Simulation summary

A neutral Pt-site vacancy (V_Pt) in BaPtSi3 in No. 107 (25-atom host supercell, chemical potentials taken from the elemental phases) was studied in DFT-HSE06 (remark: doubtful: it includes the strain energy of another functional's geometry), where its formation energy E_f equals 3.6 eV.
Neutral antisite Pt on the Ge sublattice (Pt_Ge) (8-fold site) in Ge3Pt6Si in No. 12 (30-atom host supercell, chemical potentials taken from the elemental phases) was studied in DFT-PBEsol, where its formation energy E_f equals 0.6 eV.
Within r²SCAN+rVV10, neutral interstitial Mn (Mn_i) in BaMnO8S2 in No. 148 (36-atom host supercell, chemical potentials taken from the elemental phases) (remark: doubtful: it includes the strain energy of another functional's geometry) is found to have a formation energy E_f of 2.5 eV.
Within DFT-r2SCAN, a neutral Ru-on-Rh antisite in RuRhPt6 in P4/mmm (32-atom cell, from the pure elements) is found to have a formation energy E_f of 0.4 eV.
A neutral Cu-site vacancy (V_Cu) in Al2CuPt2Ru in No. 115 (24-atom host supercell, chemical potentials taken from the elemental phases) was studied in r²SCAN+SOC (remark: doubtful: it includes the strain energy of another functional's geometry), where its formation energy E_f equals 1.1 eV.
Within DFT-HSE06, a neutral interstitial Li atom (Li_i) in Cu4Te4Ti in No. 121 (36-atom host supercell, chemical potentials taken from the elemental phases) (remark: doubtful: it includes the strain energy of another functional's geometry) is found to have a formation energy E_f of -0.2 eV.
A neutral O vacancy (next to 2 Ir and 4 Li) in Li3IrO4 in P-1 (32-atom cell, from the pure elements) was studied in GAM (remark: doubtful: it includes the strain energy of another functional's geometry), where its formation energy E_f equals 1.7 eV.
Neutral antisite Se on the Te sublattice (Se_Te) (site 4 of 5) in SeTe5Zn6 in No. 8 (36-atom host supercell, chemical potentials taken from the elemental phases) was studied in DFT (LDA) (remark: doubtful: it includes the strain energy of another functional's geometry), where its formation energy E_f equals -0.2 eV.
A neutral Ga-site vacancy (V_Ga) (site 3 of 3) in AsGaInP in No. 6 (24-atom host supercell, chemical potentials taken from the elemental phases) was studied in MACE-MPA-0 (machine-learned potential), where its formation energy E_f equals 2.8 eV.
Within DFT-r2SCAN, a neutral Mg-site vacancy (V_Mg) in MgNiPt2 in No. 123 (32-atom host supercell, chemical potentials taken from the elemental phases) is found to have a formation energy E_f of 2.9 eV.
Within MACE-MPA-0+D3(BJ) (machine-learned potential), a neutral In interstitial in InGa3Te3S in P3m1 (32-atom cell, from the pure elements) is found to have a formation energy E_f of 0.7 eV.
Within DFT-PBEsol, neutral antisite Sc on the Au sublattice (Sc_Au) (8-fold site) in Au4RhSc5 in No. 123 (40-atom host supercell, chemical potentials taken from the elemental phases) is found to have a formation energy E_f of 1.9 eV.
Within DFT-HSE06, a neutral Ge-on-Ag antisite (site 1 of 2) in Ag2GaGeTe4 in I-4 (32-atom cell, from the pure elements) (remark: doubtful: it includes the strain energy of another functional's geometry) is found to have a formation energy E_f of 1.5 eV.
Within DFT-r2SCAN, a neutral Al vacancy (11-fold site) in Ir2CoAl4 in R-3m (28-atom cell, from the pure elements) is found to have a formation energy E_f of 3.8 eV.
A neutral interstitial H atom (H_i) in As2Zn in No. 98 (zinc-rich, 24 atoms/cell) was studied in DFT-HSE06 (remark: doubtful: it includes the strain energy of another functional's geometry), where its formation energy E_f equals 1.5 eV.
Neutral antisite Ga on the Ge sublattice (Ga_Ge) (site 5 of 5) in GaGe7Ti4 in No. 5 (48-atom host supercell, chemical potentials taken from the elemental phases) was studied in DFT-PBEsol, where its formation energy E_f equals 0.0 eV.